vdW-DF-C09 predicts that a free-standing 2D crystal of InSn2SbTe5 in Cmc21 (1L) has an electron effective mass m* of 0.42 m₀.
DFT (LDA) gives In6TeS2Se3 in Cm (remark: doubtful: the gap is so narrow that the bands may be inverted) an electron effective mass m* of 0.07 m₀.
optB88-vdW predicts that YLaNa2Te2S2 in P2/m (remark: doubtful) has an electron effective mass m* of 0.46 m₀.
MS2 gives a free-standing 2D crystal of ZrS2 in R-3m (1L) an electron effective mass m* of 0.52 m₀.
DFT-PBEsol predicts that Ag2InYBa2S2Se4 in C2/m has an electron effective mass m* of 0.18 m₀.
DFT (r2SCAN) gives a free-standing 2D crystal of TlBeSbCl6 in P3 (1L) an electron effective mass m* of 5.75 m₀.
r2SCAN-L gives In2TeS in Ima2 (remark: doubtful: the gap is so narrow that the bands may be inverted) an electron effective mass m* of 0.37 m₀.
DFT (r2SCAN) predicts that YAgS2 in C2/m has an electron effective mass m* of 0.81 m₀.
rev-vdW-DF2 predicts that YLiI4 in P2/m (remark: doubtful) has an electron effective mass m* of 0.76 m₀.
SCAN+rVV10 gives CaNaClBr2 in Cmcm an electron effective mass m* of 0.36 m₀.
rVV10 predicts that a free-standing 2D crystal of SnNaBr3 in Cmc21 (2-layer) has an electron effective mass m* of 0.40 m₀.
DFT-PBEsol predicts that Cu4C4N4SeS3 in Cm (remark: doubtful) has an electron effective mass m* of 0.82 m₀.
TASK predicts that IrCuS2 in P21/m has an electron effective mass m* of 0.38 m₀.
DFT (r2SCAN) gives Ba2ZnO3 in C2/c an electron effective mass m* of 0.38 m₀.
rev-vdW-DF2 gives W3Se2S3Te in Cm (remark: doubtful) an electron effective mass m* of 0.51 m₀.
DFT (r2SCAN) predicts that GaNaK2H6 in Fm-3m has an electron effective mass m* of 0.36 m₀.